DFT results

crystal; space group; case; functional; remark; result
CH2CNC_ads on nickel (111); -; -; rev-vdW-DF2; this method missed its lab check; E_form (ref. CH4(g), NH3(g), H2(g)) 4.74 eV
polar orthorhombic (Pca21) HfO2 with Co on 6.25% of the cation sites and compensating vacancies on 3.12% of the O sites; -; stress-free, one quasi-random Hf30Co2O62 cell, single domain, axis 1 the long one and 3 along the polarization as counted from fluorite; r2SCAN+rVV10; not checked against measurements; "elastic stiffness constant C44 85 GPa; elastic stiffness constant C55 81 GPa; elastic stiffness constant C66 118 GPa"
amorphous SiO2 with 4.1 OH per nm²; -; "reaction O-H* + HfCp2Cl2 → O-Hf(C5H5)Cl2* + CpH (HfCp2Cl2 = dichlorobis(cyclopentadienyl)hafnium) at a full inhibitor layer of (dimethylamino)trimethylsilane (bound by SiMe3(NMe2) + H* → SiC3H9* + C2H7N; 2.8 per nm²), less one molecule per cell,, 1.45 nm² cell"; optB88-vdW//r2SCAN+rVV10; "not checked against measurements; one patch of a glass that a learned potential made; the slab has a lower form"; "apparent barrier (transition state vs. separated reactants) 0.95 eV; activation barrier from the adsorbed state 2.06 eV; inhibitor-induced shift in transition-state energy (inhibited minus uninhibited surface, each at its best site) 1.04 eV; adsorbed-product state energy with respect to the isolated reactants -0.21 eV; reaction energy between isolated reactants and isolated products -0.16 eV"
InLaRh; P-62m; geometry optimized at the r²SCAN level; HSE06 + Boltzmann transport with a constant mean free path; the same calculation in r2SCAN missed its lab check; "1/(e·abs(mean RH)) at 295 K 6.07 ×10²² cm⁻³; μH(295 K) per nm of mean free path 0.573 cm2/V·s"
hydroxylated α-Al2O3(0001), with 15.3 bridging OH per nm²; -; "band of the bend of OH bonded to two Al (the 3rd highest in wavenumber of 3 such; one mode per cell) at the reacting site before the step O-H* + MoCl5 → O-MoCl4* + HCl, 1.4 nm² cell"; rev-vdW-DF2; "such values missed their lab check in r2SCAN+rVV10; less sure, as it couples to atoms that were held"; vibrational frequency in the harmonic approximation 748 cm⁻¹
Nb-substituted InGaZnO4 (R3m, 11.1% of the Zn sublattice, 1.4×10²¹ cm⁻³); -; layered Ga/Zn ordering, periodically repeated neutral impurities, r2SCAN lattice of the pure host crystal, spin-orbit coupling not included; TASK on r2SCAN geometries; not checked against measurements; "zone-folding-corrected Fermi velocity ratio vF(doped)/vF(undoped band) 0.98; spectral weight of the unfolded band at the Fermi surface 94 %; Nb band character at EF 3.4 %; host band weight on the substitution site before doping (at the Fermi surface) 0.8 %"
P21/c HfO2 with 6.25% of the cations replaced by Ti; -; polar-phase (001) in-plane lattice, ε∥ = 0%, this phase in its lowest-energy epitaxial orientation, single quasirandom Hf30Ti2O64 supercell; r2SCAN+rVV10; -; "mean net Bader charge of Ti 2.35 e; mean net Bader charge of Hf 2.72 e; mean net Bader charge of O -1.35 e"
otherwise H-covered Si(110); -; reaction BH3(g) → BH2* + H* (dissociative adsorption) at two bonded surface atoms (bare Ge and bare Ge), 1.25 nm² cell; HSE06-D3(BJ)//r2SCAN+rVV10; r2SCAN+rVV10 missed its lab check on barriers; "activation energy from the adsorbed state 0.07 eV; apparent activation energy (TS relative to the separated reactants) -1.22 eV; reverse activation barrier Ea(rev) 0.32 eV"
H-terminated Si(100)-(2×1) with one H per dimer atom; -; reaction Si-H* + HfCl4 → Si-Cl* + HfHCl3 (ligand's swap with surface hydrogen), 1.18 nm² simulation cell; HSE06-D3(BJ)//r2SCAN+rVV10; not checked against measurements; "E_ads before reaction (negative = bound) -0.65 eV; energy of the separated products relative to the separated reactants 1.09 eV; energy of reaction from isolated reactants to adsorbed products, before any product desorbs 0.22 eV; product desorption energy 0.87 eV"
amorphous Ga-Zn-O with Ga:Zn = 2:1; -; "O atom (bonded to 2 Ga and 1 Zn; 2.89 Å from the defect) at interstitial H (charge -1; as H on metal; nearest metals Ga at 1.6 Å, Ga at 2.1 Å, Ga at 2.9 Å, Zn at 3.1 Å and Zn at 3.2 Å)"; DFT-r2SCAN; "not checked against measurements; a learned potential made the glass; usually not the lowest form at this charge; includes a lasting rearrangement of the glass; without the cell's charged background, about 0.2 eV higher per unit of positive charge; with the core hole its sign may differ"; "initial-state chemical shift of the O 1s binding energy from its mean in the defect-free film 0.34 eV; O 1s binding energy shift in the initial-state approximation, relative to the same atom without the defect -0.08 eV"
180° DW on (10-10) in wurtzite-type CdSe; -; zigzag-oriented inversion boundary, IDB* structure; HSE06 on r2SCAN+rVV10 geometries; not checked against measurements; "domain wall energy 88.3 mJ/m²; barrier to domain-wall propagation by one step, whole wall moving together 168.8 mJ/m²"
non-crystalline In–Ga–Zn oxide with [In]:[Ga]:[Zn] = 4:1:1; -; Ga atom (bonded to 5 O at 1.93 to 1.99 Å), quenched, defect-free, sample ID 1; r2SCAN with semicore states; "such values missed their lab check; a learned potential made the glass"; gallium-71 quadrupolar coupling C_Q 18.8 MHz
*Ti(NH3)Cl2 → *Ti(NH2)Cl2 + *H on the N/Ti-terminated TiN(100) facet; -; -; RPBE//rev-vdW-DF2; this method puts whole depositions too far uphill; reaction energy for separately adsorbed reactants and products -0.16 eV
AlRu; Pm-3m; magnesium on a ruthenium site at an antiphase domain boundary lying on (112), fault vector 1/2[11-1], slid laterally off the ideal configuration; DFT-r2SCAN; not checked against measurements; segregation energy at the site closest to the fault plane (negative = bound) -0.342 eV
the reaction SiBr2I* → SiBr2* + I* on Si-terminated C54-TiSi2(111); -; -; rev-vdW-DF2; this method missed its lab check; forward activation barrier from the adsorbed reactant 0.08 eV
chlorine interstitial (Cl_i) in a-In-Ga-Zn-O with In:Ga:Zn = 4:2:3; -; at a site where it rests at charge -1 as a chloride ion, with Cl bonded to Zn at 2.62 Å, In at 2.67 Å, Zn at 2.76 Å, In at 2.81 Å, In at 2.97 Å, Fermi level at the conduction band minimum, against ½Cl2; DD-PBE0; "a learned potential made the glass; not checked against measurements; one site in one model"; energy of formation for charge state -1 -1.66 eV
Hf2Si; I4/mcm; geometry optimized at the r²SCAN level; r2SCAN + spin-orbit coupling + Boltzmann transport with a constant mean free path; "the same calculation in r2SCAN missed its lab check; so anisotropic that a polycrystal's value can lie far from the mean"; "1/(e·abs(mean RH)) at 295 K 1.34 ×10²² cm⁻³; μH(295 K) per nm of mean free path 2.23 cm2/V·s"
free pair of neutral gallium and palladium atoms; -; ΔE = E_pair − ΣE_atom, lowest electronic state identified; scalar-relativistic ωB97M-V; not checked against measurements; "interaction potential at an internuclear distance of 0.7 Å 644.6 eV; interaction potential at an internuclear distance of 0.8 Å 392.1 eV; interaction potential at an internuclear distance of 0.9 Å 246.1 eV; interaction potential at an internuclear distance of 1 Å 156.4 eV; interaction potential at an internuclear distance of 1.1 Å 99.11 eV; interaction potential at an internuclear distance of 1.2 Å 61.29 eV"
the gas-phase dissociation CFBrI → CFBr + I; -; -; CCSD(T)//ωB97X-D3(BJ); not checked against measurements; D_0 1.21 eV
Σ29 (520)[001] symmetrical tilt grain boundary in face-centered cubic copper; -; -; RPBE; not checked against measurements; work of separation, W_sep 1.93 J/m^2
fcc Ir(111) substrate with a thin melt-and-quench Si3N4 coating; -; 48 atoms/nm² layer, averaged over 2 samples, 102 Å² surface cell; DFT-r2SCAN; "not checked against measurements; a learned potential made the layer"; "fraction of reflected electrons with conserved in-plane wavevector 0.36; fraction of electrons reflected into a different band 0.51"
tetragonal BaTiO3; P4mm; Hf on Ti's site, with the pure elements as reservoirs; r2SCAN with HSE06 band edges; "the perfect host is probably unstable at 0 K; not checked against measurements"; "formation energy with the Fermi level at midgap -1.03 eV; defect charge state q (EF at midgap) 0.00 e"
Cu2O(100) with 5.6 bridging OH per nm² (a model of copper's native oxide); -; bis(cyclopentadienyl)dihydridomolybdenum adsorbed, 1.43 nm² cell, gas at 10 Pa; transition-state theory on optB88-vdW//r2SCAN+rVV10; not checked against measurements; log10 θeq of the intact molecule at 250 °C, neglecting reactions -3.8
Co(SiCl3)(CO)2 → Co(SiCl3)(CO) + CO (gas phase); -; -; PBE0-D3(BJ)//ωB97X-D3(BJ); "not checked against measurements; a ground state's spin is unsure"; D_0 0.98 eV